α-cristobalite SiO2(101) with 4.9 single silanols per nm², C atom (in C13H17Hf; bonded to H, 2 C and Hf; one of 8 alike) of the adsorbed product of the step O-H* + Hf(MeCp)2Me(OMe) → O-Hf(MeCp)2Me* + MeOH, coverage 0.61 per nm² by r2SCAN on r2SCAN+rVV10 geometries (remark: the product may have lower forms) => Bader effective charge of carbon in the ground state -0.27 e, net Bader charge of the core-ionized carbon atom, core-hole charge included -1.28 e, increase in the adsorbate's Bader electron population with the core hole (an overestimate of the charge transfer) 0.08, spread of the C 1s initial-state shifts across like atoms (highest minus lowest) 0.27 eV
Si (Fd-3m, no. 227), under (111)[11-2] shear, all other stress components relaxed by r2SCAN => strain perpendicular to the slip plane at a shear strain of 42% -2.0 %, strain perpendicular to the slip plane at a shear strain of 45.5% -2.5 %
the aqueous equilibrium [Fe(OH)(H2O)5]⁺ ⇌ [Fe(OH)2(H2O)3] + H2O + H⁺ by LC-ωPBE-D3(BJ)/SMD//B3LYP-D4 with no outer waters and a literature proton hydration energy (remark: the same calculation in ωB97M-V/SMD missed its lab check; the method's mean absolute error on like measurements is 4.1 log units) => −log₁₀ K_a (T = 25 °C) 11.0
clean tantalum (110) surface, ordered monolayer of the carboxylic acid C19H38O2 (R-COOH → RCOO* + ½ H2, R = octadecyl) by optB88-vdW on rev-vdW-DF2 geometries (remark: not checked against measurements; a small difference, which magnifies errors; at one density or more, a carboxylate has bent over, and binds through its carbon too) => ΔE per added molecule (3.72 → 4.35 molecules/nm², ΔE < 0 favorable) -8.0 eV, ΔE per added molecule (4.35 → 5.21 molecules/nm², ΔE < 0 favorable) -3.2 eV